Calculated properties

HCOOH(ads) → HCO(ads) + OH(ads) on Cp-precovered Rh(111) (1.9 (Cp) per nm²) (surface cell area 1.57 nm²) was studied in harmonic transition-state theory on rev-vdW-DF2 (remark: this method missed its lab check on clean surfaces' barriers), where its log10 of the backward rate constant in s⁻¹ (300 °C, per site at unit coverages) equals 8.3.
the reaction Hf(NH2)CpCl3* → Hf(HCl)Cp(NH)Cl2* on Hf/N-terminated HfN(100) was studied in harmonic transition-state theory on optB88-vdW//rev-vdW-DF2 (remark: the same calculation in rev-vdW-DF2 missed its lab check on barriers; an adsorbate's ring lies on the surface, and has nearly left its metal; the path's real top is probably higher; probably too high; only an estimate, as no saddle converged), where its log10 of the backward rate constant in s⁻¹ (300 °C) equals 5.2.